Simulation summary

formula & space group & case & theory & remark & result \\
\hline
monoclinic zirconium(IV) oxide & - & osmium at the zirconium position (Os_Zr), charge -1, spin 1/2, about C1 symmetry, nucleus: O with 3 Zr at 2.09 to 2.15 Å, 2.74 Å from the atom with the most spin & DD-PBE0 on HSE06 geometries & - & ¹⁷O isotropic hyperfine coupling constant -29.9 MHz; ¹⁷O anisotropic hfi parameter (A∥ − a)/2 -6.14 MHz; ¹⁷O quadrupolar coupling constant C_Q 1.35 MHz; spin density integrated over the atom's Voronoi cell 0.046 electrons \\
m-hafnium(IV) oxide & - & zirconium at the hafnium position next to indium at the hafnium position (Zr_Hf–In_Hf), charge 0, spin 1/2, about C1 symmetry, nucleus: O with 3 Hf at 2.16 to 2.25 Å and 1 In at 2.21 Å, 2.62 Å from the atom with the most spin & DD-PBE0 on HSE06 geometries & - & ¹⁷O isotropic hyperfine coupling constant -1.22 MHz; ¹⁷O anisotropic hfi parameter (A∥ − a)/2 -4.00 MHz; ¹⁷O quadrupolar coupling constant C_Q -1.25 MHz; spin density integrated over the atom's Voronoi cell 0.021 electrons \\
ordered Hf0.5Zr0.5O2 & Pc & yttrium at the zirconium position next to lanthanum at the hafnium position (Y_Zr–La_Hf), polar orthorhombic phase, Hf and Zr in alternate (001) planes, charge -1, spin 1/2, about C1 symmetry, nucleus: O with 2 Hf at 2.05 to 2.12 Å and 1 Zr at 2.17 Å, 2.71 Å from the atom with the most spin & PBEsol on HSE06 geometries & this charge is never the stable one; the defect's images may have set the spin's place & ¹⁷O isotropic hyperfine coupling constant -4.00 MHz; ¹⁷O anisotropic hfi parameter (A∥ − a)/2 -9.61 MHz; ¹⁷O quadrupolar coupling constant C_Q 0.71 MHz; spin density integrated over the atom's Voronoi cell 0.060 electrons \\
sapphire (aluminum(III) oxide) & - & fluorine at the oxygen position next to calcium at the aluminum position (F_O–Ca_Al), charge -1, spin 1/2, about C1 symmetry, nucleus: O with 4 Al at 1.82 to 2.04 Å, 2.03 Å from the atom with the most spin & HSE06 & this charge is never the stable one & ¹⁷O isotropic hyperfine coupling constant -151 MHz; ¹⁷O anisotropic hfi parameter (A∥ − a)/2 -10.4 MHz; ¹⁷O quadrupolar coupling constant C_Q 2.41 MHz; EFG asymmetry parameter η 0.63; spin density integrated over the atom's Voronoi cell 0.099 electrons; spin-up minus spin-down s occupation in the atom's PAW sphere 0.016 electrons \\